When orthorhombic ordered Hf0.5Ti0.5Ir [Imma] is calculated with DFT (r2SCAN), the DOS within ~0.4 eV of E_F is 0.595 states/eV per atom, the highest Γ-point phonon frequency of the simulation cell is 262.3 cm^-1 and the alloy formation enthalpy from the Cmmm parent compounds TiIr and HfIr is 19.98 meV/atom.
We ran hybrid DFT (HSE06) on monoclinic Hf2Ir6Pt3Zr [C2/m] and found that its DOS within ~0.4 eV of E_F is 0.323 states/eV per atom.
When tetragonal CSc2ZnZr [P4/mmm] is calculated with DFT (r2SCAN), the DOS within ~0.4 eV of E_F is 0.687 states/eV per atom and the highest Γ-point phonon frequency of the simulation cell is 570.7 cm^-1.
We ran r²SCAN-L on monoclinic N6Nb2TiZr3 [C2/m] and found that its DOS within ~0.4 eV of E_F is 0.416 states/eV per atom and its alloy formation enthalpy from the P4/mmm parent compounds ZrNbN2 and ZrTiN2 is -13.24 meV/atom.
When ScZr4 [I4/m] is calculated with DFT (r2SCAN), the DOS within ~0.4 eV of E_F is 1.381 states/eV per atom.
We ran TPSS on HfZr4VN6 [P3m1] (remark: not the ground state; doubtful) and found that its DOS within ~0.4 eV of E_F is 0.455 states/eV per atom.
We ran DFT-LDA on monoclinic Fe3La2Si6Y [C2/m] (+1.12% shear strain between [100] and [010]) and found that its DOS within ~0.4 eV of E_F is 0.752 states/eV per atom.
When K2PbBi2 [Ibam] is calculated with DFT (r2SCAN), the DOS within ~0.4 eV of E_F is 0.449 states/eV per atom and the highest Γ-point phonon frequency of the simulation cell is 130.4 cm^-1.
When monoclinic PdV [P2/m] is calculated with DFT-LDA (remark: doubtful: the cells may differ in a second way, such as a distortion that only some of them made, so their differences needn't come from the stated change), the DOS within ~0.4 eV of E_F is 1.040 states/eV per atom.
We ran optB88-vdW on Lu6NbO12 [R-3] and found that its DOS within ~0.4 eV of E_F is 0.515 states/eV per atom.
When orthorhombic CoNTi2 [Cmcm] is calculated with hybrid DFT (HSE06), the DOS within ~0.4 eV of E_F is 0.488 states/eV per atom and the highest Γ-point phonon frequency of the simulation cell is 595.6 cm^-1.
We ran LDA (VWN) on orthorhombic GaHf3In2Ru6 [Immm] and found that its DOS within ~0.4 eV of E_F is 0.933 states/eV per atom.
When orthorhombic STi [Cmcm] is calculated with DFT (r2SCAN), the DOS within ~0.4 eV of E_F is 0.610 states/eV per atom and the highest Γ-point phonon frequency of the simulation cell is 381.0 cm^-1.
When CaRh3SnGe [P-6m2] is calculated with r²SCAN+D3(BJ)+SOC (remark: doubtful), the DOS within ~0.4 eV of E_F is 0.451 states/eV per atom.
When tetragonal HV2 [I41/amd] is calculated with hybrid DFT (HSE06), the DOS within ~0.4 eV of E_F is 0.530 states/eV per atom.
As measured, O3V2 (R-3c) has an ordered moment of 1.2 μB (for V). We ran r²SCAN+rVV10 on karelianite (O3V2) and found that its DOS within ~0.4 eV of E_F is 0.487 states/eV per atom, its spin polarization near the Fermi level is 98.93 % and its largest atomic spin magnetic moment is 1.653 Bohr magnetons.